Computed values

According to r²SCAN, an O atom (bonded to 3 In; 3.41 Å from the defect) at interstitial H (charge -1; as H on metal; nearest metals In at 1.8 Å, In at 1.9 Å, Ga at 3.1 Å, Ga at 3.2 Å and Zn at 3.4 Å) in amorphous InGaZnO4 (remark: not checked against measurements; a learned potential made the glass; usually not the lowest form at this charge; includes a lasting rearrangement of the glass; without the cell's charged background, about 0.2 eV higher per unit of positive charge; with the core hole its sign may differ) has an initial-state O 1s binding energy relative to the average for oxygen in the defect-free film of -0.17 eV and an O 1s BE shift (initial state only, same atom, defective minus pristine) of 0.23 eV.
According to r²SCAN, an O atom (bonded to 3 In and 1 Ga; 3.58 Å from the defect) at interstitial H (charge -1; as H on metal; nearest metals In at 1.8 Å, In at 1.9 Å, Ga at 3.1 Å, In at 3.2 Å and In at 3.4 Å) in In-Ga-O in the amorphous phase (In:Ga at. ratio 3:1) (remark: not checked against measurements; a learned potential made the glass; usually not the lowest form at this charge; includes a lasting rearrangement of the glass; without the cell's charged background, about 0.2 eV higher per unit of positive charge; with the core hole its sign may differ) has an initial-state O 1s binding energy relative to the average for oxygen in the defect-free film of 0.18 eV and an O 1s BE shift (initial state only, same atom, defective minus pristine) of -0.45 eV.
At the r²SCAN level, an O atom (of a hydroxyl; neighbours Zn at 1.99 Å (which has 5 O), Ga at 2.07 Å (5 O), In at 2.24 Å (6 O); H at 1.025 Å; 1.03 Å from the defect) at interstitial H (charge +1; as a hydroxyl; nearest metals Zn at 2.3 Å, In at 2.6 Å, Ga at 2.7 Å, In at 2.7 Å and In at 2.9 Å) in amorphous In-Ga-Zn-O (In:Ga:Zn = 4:1:1) (remark: not checked against measurements; a learned potential made the glass; includes a lasting rearrangement of the glass; without the cell's charged background, about 0.2 eV higher per unit of positive charge; with the core hole its sign may differ) shows an initial-state O 1s binding energy relative to the average for oxygen in the defect-free film of 0.46 eV and an O 1s BE shift (initial state only, same atom, defective minus pristine) of 0.79 eV.
According to r²SCAN, an O atom (bonded to 2 In and 2 Zn; 3.21 Å from the defect) at an O vacancy (charge 0; the missing O was bonded to 2 In, 1 Ga and 1 Zn; nearest metals In at 1.7 Å, Zn at 1.9 Å, In at 2.5 Å, Ga at 2.6 Å and Zn at 3.5 Å) in amorphous In-Ga-Zn-O (In:Ga:Zn = 4:2:3) (remark: not checked against measurements; a learned potential made the glass; it may ionize in a larger cell; with the core hole its sign may differ) has an initial-state O 1s binding energy relative to the average for oxygen in the defect-free film of 0.07 eV and an O 1s BE shift (initial state only, same atom, defective minus pristine) of -0.04 eV.
According to r²SCAN, an O atom (bonded to 3 In and 1 Ga; to 2 In and 1 Ga without the defect; 3.21 Å from the defect) at an O vacancy (charge 0; the missing O was bonded to 1 In, 1 Ga and 1 Zn; nearest metals Zn at 1.5 Å, Ga at 1.7 Å, In at 2.7 Å, Zn at 3.2 Å and Zn at 3.4 Å) in amorphous In-Ga-Zn-O (In:Ga:Zn = 5:1:6) (remark: not checked against measurements; a learned potential made the glass; it may ionize in a larger cell; with the core hole its sign may differ) has an initial-state O 1s binding energy relative to the average for oxygen in the defect-free film of -0.27 eV and an O 1s BE shift (initial state only, same atom, defective minus pristine) of -0.15 eV.
According to r²SCAN, an O atom (bonded to 3 Ga; 3.99 Å from the defect) at an O vacancy holding one H (charge +1; as H on metal; the missing O was bonded to 1 In and 2 Ga; nearest metals Ga at 1.8 Å, In at 2.2 Å, Ga at 2.3 Å, Ga at 3.4 Å and Ga at 3.7 Å) in In-Ga-O in the amorphous phase (In:Ga at. ratio 1:5) (remark: not checked against measurements; a learned potential made the glass; without the cell's charged background, about 0.2 eV higher per unit of positive charge; with the core hole its sign may differ) has an initial-state O 1s binding energy relative to the average for oxygen in the defect-free film of 0.72 eV and an O 1s BE shift (initial state only, same atom, defective minus pristine) of 0.06 eV.
According to r²SCAN, an O atom (bonded to 3 Ga; 3.72 Å from the defect) at an O vacancy holding one H (charge +1; as H on metal; the missing O was bonded to 3 Ga; nearest metals Ga at 1.7 Å, Ga at 1.8 Å, Ga at 2.4 Å, Ga at 3.0 Å and Ga at 3.1 Å) in amorphous form of Ga₂O₃ (remark: not checked against measurements; a learned potential made the glass; includes a lasting rearrangement of the glass; without the cell's charged background, about 0.2 eV higher per unit of positive charge; with the core hole its sign may differ) has an initial-state O 1s binding energy relative to the average for oxygen in the defect-free film of -0.61 eV and an O 1s BE shift (initial state only, same atom, defective minus pristine) of -0.08 eV.